Simulation summary

a-InGaZnO4 (cooling rate 3 K/ps), In atom (bonded to 5 O; 3.74 Å from the defect) at an O vacancy holding one H (charge +1; as H on metal; the missing O was bonded to 3 Ga; nearest metals Ga at 1.6 Å, Ga at 2.1 Å, Ga at 2.7 Å, Ga at 2.8 Å and In at 3.3 Å) by LAK on r²SCAN geometries (remark: such values missed their lab check, which had only other elements; a learned potential made the glass; includes a lasting rearrangement of the glass) → ¹¹⁵In nuclear quadrupole coupling constant (C_Q) -240 MHz